Calculated properties

Within PBEsol, Pd2Pt6GeSi7 in Pm (on the lattice of Pd2Ni6GeSi7) (remark: doubtful: the result may have an error that comes from the set-up or the analysis) is found to have a Pt-site bond distance averaged over the first neighbor shell of 2.516 Å. Within SevenNet-l3i5 (machine-learned potential), barium aluminum tantalate in P4/mmm is found to have a stiffness matrix element C44 of 112.0 GPa, a ν$_H$ of 0.233, a polycrystalline longitudinal sound velocity of 6.221 km s⁻¹, a shear sound speed (polycrystalline) of 3.670 km s⁻¹ and an elastic Debye temperature θ$_D$ of 511.0 K. Within PBE+D3(BJ), VAsCl in Amm2 ((100) biaxial strain, ε = -4.5%) is found to have a calculated band gap of 0.0 eV. Within PBEsol, Mg$_2$AgCd in Fm-3m is found to have an electronic DOS in a window of about ±0.2 eV centered on the Fermi energy of 0.275 states/eV per atom and a ⟨v$_F$⟩ of 12.62 10⁵ m/s.